DFT results

Within r²SCAN, Pb3Ti on amorphous ZrO2 (remark: a learned potential made the glass) is found to have a work function of the separated electrode of 3.712 eV and an ideal work of separation with unrelaxed surfaces of 1.009 J/m^2.
Within r²SCAN, a crystalline Hf₃TaN₄ gate electrode on HfO₂ (remark: a learned potential made the glass) is found to have a work function of the separated electrode of 4.358 eV and an ideal work of separation with unrelaxed surfaces of 1.027 J/m^2.
Within r²SCAN, a crystalline TaVN₂ gate electrode on Al₂O₃, with 4.5 interfacial O atoms per nm² (remark: a learned potential made the glass) is found to have a work function of the separated electrode of 5.725 eV.
a crystalline Hf₃YC₄ gate electrode on Al₂O₃, with 7 interfacial O atoms per nm² was studied in r²SCAN (remark: a learned potential made the glass), where its work function of the separated electrode equals 4.454 eV.
largely disordered HfRu on amorphous HfSiO4 with 4.5 O/nm² between them was studied in r²SCAN (remark: a learned potential made the glass), where its work function of the separated electrode equals 3.920 eV.
Within r²SCAN, a Zn₃Mo gate electrode on ZrO₂ (remark: a learned potential made the glass) is found to have a work function of the separated electrode of 4.078 eV and an ideal work of separation with unrelaxed surfaces of 1.151 J/m^2.
Within r²SCAN, an AuZr gate electrode on ZrO₂ (remark: a learned potential made the glass) is found to have a work function of the separated electrode of 3.464 eV and an ideal work of separation with unrelaxed surfaces of 3.421 J/m^2.
a crystalline W₃Ir gate electrode on ZrO₂ was studied in r²SCAN (remark: a learned potential made the glass), where its work function of the separated electrode equals 4.319 eV and its ideal work of separation with unrelaxed surfaces equals 3.852 J/m^2.
a MgPt gate electrode on HfO₂ was studied in r²SCAN (remark: a learned potential made the glass), where its work function of the separated electrode equals 3.522 eV and its ideal work of separation with unrelaxed surfaces equals 2.286 J/m^2.
a crystalline Zr₃Nb gate electrode on Al₂O₃ was studied in r²SCAN (remark: a learned potential made the glass), where its work function of the separated electrode equals 3.803 eV and its ideal work of separation with unrelaxed surfaces equals 3.504 J/m^2.
a crystalline Hf₃Lu gate electrode on ZrO₂, with 2 interfacial O atoms per nm² was studied in r²SCAN (remark: a learned potential made the glass), where its work function of the separated electrode equals 3.661 eV and its ideal work of separation with unrelaxed surfaces equals 4.897 J/m^2.
crystalline Ni3Ir on amorphous HfSiO4 was studied in r²SCAN (remark: a learned potential made the glass), where its work function of the separated electrode equals 5.031 eV and its ideal work of separation with unrelaxed surfaces equals 1.076 J/m^2.